Simulation summary

## WMo2Se2S4 (0001) (P3m1)
r²SCAN+rVV10 results
surface formation energy: 0.13 J/m2

## Ni3Zn2Ga (P-3m1)
r2SCAN results
heat of formation: -0.30 eV atom⁻¹

## ScOs (Pm-3m)
r2SCAN results
theoretical VBM–CBM gap: 0.00 eV

## LiSb4Se4S4 (F-43m)
r²SCAN+rVV10 results
heat of formation: -0.36 eV atom⁻¹

## NaBa3Hf2Nb2O12 (P-4m2)
G0W0@r²SCAN results
reduction in band dispersion at EF by G₀W₀ corrections to r²SCAN: 9 %
occupied bandwidth from G₀W₀ on top of r²SCAN: 0.32 eV
Z(EF) from r2SCAN-based G0W0: 0.58

## L12 Ni3Ge
r2SCAN results
shear elastic modulus: 99 GPa
tensile modulus: 256 GPa

## Cr3Si-type Nb3Os
r2SCAN results
heat of formation: -0.31 eV atom⁻¹

## MnAlSi (Fdd2)
HSE06 with spin-orbit coupling where it matters, over all directions results
remark: without spin-orbit coupling
CBM effective mass: 0.46 m_0

## InMoO3 (R3c), temperature: 300
Boltzmann equation in r²SCAN+U results
average frequency-normalised phonon broadening at room temperature from r2SCAN+U Boltzmann transport calculations: 1.23 %
relative contribution of phonon coherences to the lattice thermal conductivity at room temperature (BTE, r2SCAN+U): 1.33 %

## ZnAl2SnSb4 (I-4)
HSE06 results
theoretical min. direct gap: 1.00 eV
theoretical electronic band gap Eg with SOC included: 0.59 eV

## HfSnO4 (111) (P2/c)
r2SCAN results
valence band maximum below the vacuum level: 7.20 eV

## Li3B4C4 (P2/m)
r²SCAN with the coupling to phonons results
γ (r2SCAN): 9.87 mJ/(mol K²)

## AgCu2AsSe4 (I-42m)
HSE06+D3 results
theoretical VBM–CBM gap: 0.69 eV

## Nd3Sc2Ga3O12 garnet
r2SCAN results
D_calc: 5.95 g cm⁻³
signed distance to the hull of all other phases (positive above): -37 meV per atom

## Si3H4 (I-4m2), no spin
r2SCAN results
V/N: 16.1 A^3/atom

## KHfSb2 (P21/c)
a learned potential, on a structure that the potential relaxed and DFT didn't results
volume of the MLFF-optimized structure without DFT optimization: 32.69 A^3/atom
E_f (MLIP energy and geometry, not DFT-relaxed): -0.459 eV atom⁻¹
MLIP energy above competing phases (MLIP-relaxed structure, no DFT relaxation): 151 meV per atom

## Mg6MnO8 (Fm-3m)
HSE06 results
theoretical min. direct gap: 4.78 eV
D_calc: 3.74 g cm⁻³
signed distance to the hull of all other phases (positive above): -13 meV per atom

## Mn3FeNi6 (Pm)
r2SCAN results
largest atomic magnetic moment: 3.59 Bohr magnetons
magnetization: 1.81 T
Fermi-level spin polarization magnitude: 27 %
min(E_non-FM) − EFM: 16 meV per magnetic atom

## LiCu4B10C10N10I5 (P1), gap: HSE06, wavelength: 589, thickness: 500
r²SCAN+rVV10 with independent particles and HSE06's gap results
variation of the optical absorption onset with polarisation: 2.27 eV
α(589 nm): 5.18 per μm
theoretical maximum solar cell efficiency for a film 500 nm thick: 27.1 %
electronic contribution to the relative permittivity at the independent-particle level: 6.16

## FeNi8 (I4/mmm)
r2SCAN results
V/N: 10.6 A^3/atom

## Sm3Pd8Sb4 (Fm-3m)
r2SCAN results
K0: 121 GPa

## Ni3PtSi4 (P21/m)
r2SCAN results
intraband plasma energy at the r2SCAN level: 4.60 eV
electrical resistivity of a square nanowire 8 nm wide at room temperature (r2SCAN): 22.7 μΩ·cm
phonon contribution to the resistivity at 77 K (Ziman formula, r2SCAN meta-GGA): 2.22 μΩ·cm
Drude relaxation time at room temperature (r2SCAN): 13.9 fs
temperature coefficient of the phonon-limited resistivity at room temperature in r2SCAN: 0.380 % per K
resistivity anisotropy ρ_max/ρ_min: 1.70

## Ca2Ni2Cd (Immm)
r²SCAN, from the Fermi surface results
average unscreened plasma frequency: 4.49 eV

## cubic tin(II) selenide (P213)
PBEsol results
net spin moment: 0.00 Bohr magnetons per atom

## Ti2MoC2 (C2/m)
linear response in r²SCAN results
electron-phonon coupling constant: 0.51

## Si17C18 (R3)
r²SCAN, of the electrons alone, at long wavelengths results
index of refraction: 2.581
Δn: 0.041

## Pb5Po2Te2 (P4/nmm)
r²SCAN+rVV10 results
net spin moment: 0.00 Bohr magnetons per atom

## SiB4O8 (Cc)
r2SCAN results
theoretical VBM–CBM gap: 7.80 eV

## Be2In2Si2O7 (Pc)
r2SCAN results
D_calc: 3.58 g cm⁻³
signed distance to the hull of all other phases (positive above): 110 meV per atom
E_coh: 5.63 eV atom⁻¹

## LiLa2Mg16 (01-11) (R3m)
r2SCAN results
surface formation energy: 0.85 J/m2

## TiCl2 (titanium(II) chloride) (P-3m1)
r2SCAN results
spin polarization P of the electric current (P < 0 for minority spin): 0.00 %
smallest principal plasma frequency: 0.87 eV
intraband plasma frequency maximised over crystal directions: 4.32 eV
resistivity–mean free path product: 15.9 10⁻¹⁶ Ω m²
ρλ along the best axis: 10.9 10⁻¹⁶ Ω m²
ρλ along the worst axis: 215.8 10⁻¹⁶ Ω m²

## CuAu-ordered Ga2SbAs
HSE06+D3 results
theoretical min. direct gap: 0.77 eV
theoretical electronic band gap Eg with SOC included: 0.57 eV
D_calc: 5.63 g cm⁻³
signed distance to the hull of all other phases (positive above): 36 meV per atom
experiment: GaAs0.5Sb0.5 (alloy, F-43m): band gap = 0.81 eV